Simulation summary

NiSi(010) (clean surface, Pnma indexing, b = shortest axis), surface Si atom (bonded to 6 Ni and Si, and to Mo of the adsorbate; 1.1 Å below the adsorbate-free surface's top heavy atom) beside intact adsorbed MoO2Cl2, coverage = 0.89/nm2 by r2SCAN+rVV10 (remark: the thin slab distorts; the surface is metastable, as it has a lower form) -> d<sub>min</sub>(Si–Ni) 2.29 Å, longest Si–Ni bond length 2.69 Å, d_Si-Si 2.49 Å, surface–adsorbate Si–Mo bond length 2.79 Å